r²SCAN+U gives Ba3MnSb2O6 (P-3m1) (at 300 K) (remark: metallic, and in good metals electrons carry most of the heat; the lattice part leaves out scattering by electrons, so may be too high) a lattice contribution to the thermal conductivity of 2.3 W/(m K), a κ_L (isotopically pure) of 2.3 W/(m K), a lattice thermal conductivity of a polycrystal with 100 nm grains of 1.8 W/(m K), a lattice contribution to the thermal diffusivity of 1.1 mm²/s, a C_V/V of 2.09 MJ/(m³ K) and an anharmonic phonon line width in % of frequency (heat-capacity-weighted average) of 3.9. r²SCAN+rVV10 predicts that P-copper tungsten sulfide (at 300 K) has a lattice contribution to the thermal conductivity of 7.5 W/(m K), a κ_L (isotopically pure) of 7.5 W/(m K), a lattice thermal conductivity of a polycrystal with 100 nm grains of 4.5 W/(m K), a lattice contribution to the thermal diffusivity of 4.4 mm²/s, a C_V/V of 1.71 MJ/(m³ K) and an anharmonic phonon line width in % of frequency (heat-capacity-weighted average) of 1.5. r²SCAN gives zircon-type samarium orthovanadate (at 600 K) a lattice contribution to the thermal conductivity of 4.4 W/(m K), a κ_L (isotopically pure) of 4.4 W/(m K), a lattice thermal conductivity of a polycrystal with 100 nm grains of 3.5 W/(m K), a lattice contribution to the thermal diffusivity of 1.6 mm²/s, a C_V/V of 2.69 MJ/(m³ K) and an anharmonic phonon line width in % of frequency (heat-capacity-weighted average) of 4.1. When AlN (phase not stated) is measured, the thermal conductivity is 180 W/(m K) (ceramic, sintered with 8% Y2O3, yttrium aluminate second phase). r²SCAN predicts that AlN (aluminium nitride) (P42/mnm) (at 300 K) has a lattice contribution to the thermal conductivity of 250 W/(m K), a κ_L (isotopically pure) of 250 W/(m K), a lattice thermal conductivity of a polycrystal with 100 nm grains of 76 W/(m K), a lattice contribution to the thermal diffusivity of 110 mm²/s, a C_V/V of 2.30 MJ/(m³ K) and an anharmonic phonon line width in % of frequency (heat-capacity-weighted average) of 0.23. r²SCAN+U predicts that CoGaRhO4 (P4122) (at 600 K) has a lattice contribution to the thermal conductivity of 14 W/(m K), a κ_L (isotopically pure) of 14 W/(m K), a lattice thermal conductivity of a polycrystal with 100 nm grains of 7.4 W/(m K), a lattice contribution to the thermal diffusivity of 4.0 mm²/s, a C_V/V of 3.56 MJ/(m³ K) and an anharmonic phonon line width in % of frequency (heat-capacity-weighted average) of 1.9. r²SCAN gives AlP (P42/mnm) (at 600 K) a κ_lat (a axis) of 19 W/(m K), a b-axis lattice thermal conductivity of 19 W/(m K) and a c-axis lattice thermal conductivity of 29 W/(m K). r²SCAN+U gives Ba4YMn3O12 (R-3m) (at 300 K) a κ_lat (a axis) of 2.0 W/(m K), a b-axis lattice thermal conductivity of 2.0 W/(m K) and a c-axis lattice thermal conductivity of 2.0 W/(m K). r²SCAN gives NaAlP2S6 (Fdd2) (at 600 K) a κ_lat (a axis) of 0.69 W/(m K), a b-axis lattice thermal conductivity of 1.1 W/(m K) and a c-axis lattice thermal conductivity of 1.4 W/(m K). r²SCAN+U gives SrCrP2O7 (P21/c) (at 300 K) a lattice contribution to the thermal conductivity of 2.3 W/(m K), a κ_L (isotopically pure) of 2.3 W/(m K), a lattice thermal conductivity of a polycrystal with 100 nm grains of 1.9 W/(m K), a lattice contribution to the thermal diffusivity of 1.1 mm²/s, a C_V/V of 2.14 MJ/(m³ K) and an anharmonic phonon line width in % of frequency (heat-capacity-weighted average) of 1.8. r²SCAN gives InTaO4 (indium orthotantalate) (C2/m) (at 300 K) a κ_lat (a axis) of 5.8 W/(m K), a b-axis lattice thermal conductivity of 9.9 W/(m K) and a c-axis lattice thermal conductivity of 4.8 W/(m K). r²SCAN+rVV10 predicts that Ba12FeSi3S20 (Pm) (at 300 K) has a κ_lat (a axis) of 1.0 W/(m K), a b-axis lattice thermal conductivity of 1.1 W/(m K) and a c-axis lattice thermal conductivity of 0.97 W/(m K). r²SCAN+rVV10 predicts that monoclinic silicon monoarsenide (at 300 K) has a lattice contribution to the thermal conductivity of 26 W/(m K), a κ_L (isotopically pure) of 26 W/(m K), a lattice thermal conductivity of a polycrystal with 100 nm grains of 10 W/(m K), a lattice contribution to the thermal diffusivity of 17 mm²/s, a C_V/V of 1.56 MJ/(m³ K) and an anharmonic phonon line width in % of frequency (heat-capacity-weighted average) of 0.36. r²SCAN gives Rb3GaO3 (C2/m) (at 300 K) a κ_lat (a axis) of 1.2 W/(m K), a b-axis lattice thermal conductivity of 0.78 W/(m K) and a c-axis lattice thermal conductivity of 0.98 W/(m K). r²SCAN+rVV10 gives ZrSeS (P21/m) (at 600 K) a lattice contribution to the thermal conductivity of 3.8 W/(m K), a κ_L (isotopically pure) of 3.8 W/(m K), a lattice thermal conductivity of a polycrystal with 100 nm grains of 2.7 W/(m K), a lattice contribution to the thermal diffusivity of 2.3 mm²/s, a C_V/V of 1.66 MJ/(m³ K) and an anharmonic phonon line width in % of frequency (heat-capacity-weighted average) of 7.8. r²SCAN+U predicts that NiTa2O6 (nickel tantalate) (P321) (at 600 K) has a κ_lat (a axis) of 3.4 W/(m K), a b-axis lattice thermal conductivity of 3.4 W/(m K) and a c-axis lattice thermal conductivity of 4.7 W/(m K). r²SCAN predicts that CaGe4O9 (C2) (at 600 K) has a lattice contribution to the thermal conductivity of 2.7 W/(m K), a κ_L (isotopically pure) of 2.7 W/(m K), a lattice thermal conductivity of a polycrystal with 100 nm grains of 2.3 W/(m K), a lattice contribution to the thermal diffusivity of 0.88 mm²/s, a C_V/V of 3.08 MJ/(m³ K) and an anharmonic phonon line width in % of frequency (heat-capacity-weighted average) of 4.2. r²SCAN predicts that MoGe2 (molybdenum digermanide) (Pnma) (at 300 K) (remark: metallic, and in good metals electrons carry most of the heat; the lattice part leaves out scattering by electrons, so may be too high) has a κ_lat (a axis) of 16 W/(m K), a b-axis lattice thermal conductivity of 18 W/(m K) and a c-axis lattice thermal conductivity of 14 W/(m K). r²SCAN+U gives AgNiAlF6 (P-31c) (at 600 K) a κ_lat (a axis) of 1.6 W/(m K), a b-axis lattice thermal conductivity of 1.6 W/(m K) and a c-axis lattice thermal conductivity of 0.64 W/(m K). r²SCAN gives MnGe (P213) (at 300 K) (remark: metallic, and in good metals electrons carry most of the heat; the lattice part leaves out scattering by electrons, so may be too high) a lattice contribution to the thermal conductivity of 3.6 W/(m K), a κ_L (isotopically pure) of 3.6 W/(m K), a lattice thermal conductivity of a polycrystal with 100 nm grains of 2.6 W/(m K), a lattice contribution to the thermal diffusivity of 1.3 mm²/s, a C_V/V of 2.73 MJ/(m³ K) and an anharmonic phonon line width in % of frequency (heat-capacity-weighted average) of 2.0. r²SCAN predicts that Ca3Ru2O7 (bilayer calcium ruthenate) (Cmc21) (at 600 K) has a lattice contribution to the thermal conductivity of 3.1 W/(m K), a κ_L (isotopically pure) of 3.1 W/(m K), a lattice thermal conductivity of a polycrystal with 100 nm grains of 2.6 W/(m K), a lattice contribution to the thermal diffusivity of 0.96 mm²/s, a C_V/V of 3.23 MJ/(m³ K) and an anharmonic phonon line width in % of frequency (heat-capacity-weighted average) of 4.2. r²SCAN predicts that Sr2Ag(PO4)2 (C2/m) (at 600 K) has a lattice contribution to the thermal conductivity of 1.3 W/(m K), a κ_L (isotopically pure) of 1.3 W/(m K), a lattice thermal conductivity of a polycrystal with 100 nm grains of 1.2 W/(m K), a lattice contribution to the thermal diffusivity of 0.52 mm²/s, a C_V/V of 2.47 MJ/(m³ K) and an anharmonic phonon line width in % of frequency (heat-capacity-weighted average) of 7.1. r²SCAN gives BiRuO4 (C2/c) (at 300 K) a κ_lat (a axis) of 5.8 W/(m K), a b-axis lattice thermal conductivity of 4.3 W/(m K) and a c-axis lattice thermal conductivity of 6.2 W/(m K). r²SCAN+rVV10 predicts that RbDyZnTe3 (Cmcm) (at 300 K) has a lattice contribution to the thermal conductivity of 1.1 W/(m K), a κ_L (isotopically pure) of 1.2 W/(m K), a lattice thermal conductivity of a polycrystal with 100 nm grains of 0.93 W/(m K), a lattice contribution to the thermal diffusivity of 0.96 mm²/s, a C_V/V of 1.20 MJ/(m³ K) and an anharmonic phonon line width in % of frequency (heat-capacity-weighted average) of 2.3. r²SCAN gives Ba6Lu2W3O18 (R-3m) (at 300 K) a lattice contribution to the thermal conductivity of 2.5 W/(m K), a κ_L (isotopically pure) of 2.5 W/(m K), a lattice thermal conductivity of a polycrystal with 100 nm grains of 2.1 W/(m K), a lattice contribution to the thermal diffusivity of 1.1 mm²/s, a C_V/V of 2.31 MJ/(m³ K) and an anharmonic phonon line width in % of frequency (heat-capacity-weighted average) of 2.2. r²SCAN+U predicts that NiInGaF6 (P312) (at 300 K) has a κ_lat (a axis) of 1.7 W/(m K), a b-axis lattice thermal conductivity of 1.7 W/(m K) and a c-axis lattice thermal conductivity of 0.43 W/(m K). r²SCAN predicts that Y4TiSi2O9F6 (Cmcm) (at 600 K) has a κ_lat (a axis) of 2.5 W/(m K), a b-axis lattice thermal conductivity of 2.3 W/(m K) and a c-axis lattice thermal conductivity of 2.9 W/(m K). r²SCAN gives Al2O3 (Pbcn) (at 600 K) a lattice contribution to the thermal conductivity of 9.8 W/(m K), a κ_L (isotopically pure) of 9.9 W/(m K), a lattice thermal conductivity of a polycrystal with 100 nm grains of 8.3 W/(m K), a lattice contribution to the thermal diffusivity of 2.2 mm²/s, a C_V/V of 4.40 MJ/(m³ K) and an anharmonic phonon line width in % of frequency (heat-capacity-weighted average) of 2.1. r²SCAN+rVV10 gives La3CuGeSe7 (P63) (at 600 K) a κ_lat (a axis) of 0.91 W/(m K), a b-axis lattice thermal conductivity of 0.91 W/(m K) and a c-axis lattice thermal conductivity of 1.1 W/(m K). r²SCAN gives ZnBe3Se4 (P-43m) (at 300 K) a lattice contribution to the thermal conductivity of 29 W/(m K), a κ_L (isotopically pure) of 33 W/(m K), a lattice thermal conductivity of a polycrystal with 100 nm grains of 11 W/(m K), a lattice contribution to the thermal diffusivity of 15 mm²/s, a C_V/V of 1.88 MJ/(m³ K) and an anharmonic phonon line width in % of frequency (heat-capacity-weighted average) of 0.50. r²SCAN predicts that Mg2SnO4 (Pbam) (at 300 K) has a lattice contribution to the thermal conductivity of 10 W/(m K), a κ_L (isotopically pure) of 11 W/(m K), a lattice thermal conductivity of a polycrystal with 100 nm grains of 7.2 W/(m K), a lattice contribution to the thermal diffusivity of 3.7 mm²/s, a C_V/V of 2.80 MJ/(m³ K) and an anharmonic phonon line width in % of frequency (heat-capacity-weighted average) of 2.0. r²SCAN gives hexagonal InGaO3 (P63/mmc) (at 300 K) a κ_lat (a axis) of 24 W/(m K), a b-axis lattice thermal conductivity of 24 W/(m K) and a c-axis lattice thermal conductivity of 22 W/(m K). r²SCAN+U predicts that MnSiF6 (manganese hexafluorosilicate) (R-3) (at 300 K) has a κ_lat (a axis) of 2.9 W/(m K), a b-axis lattice thermal conductivity of 2.9 W/(m K) and a c-axis lattice thermal conductivity of 4.0 W/(m K).